Simulation summary

An O atom (bonded to 2 In, 1 Ga and 1 Zn; 3.20 Å from the defect) at an O vacancy (charge 0; the missing O was bonded to 2 In and 1 Zn; nearest metals In at 1.7 Å, In at 2.0 Å, Zn at 2.6 Å, Ga at 3.4 Å and Ga at 3.7 Å) in amorphous InGaZnO4 was studied in HSE06 on r2SCAN geometries (remark: such values missed their lab check; a learned potential made the glass), where its C_Q(¹⁷O) equals -1.84 MHz.